formula  space group  method  remark  energy of mixing from W3Co2Al3 and W3Ni2Al3 in the P-62m structure [meV/atom]
W6CoNi3Al6  P-6  HSE06  doubtful: it includes the strain energy of another functional's geometry  9.366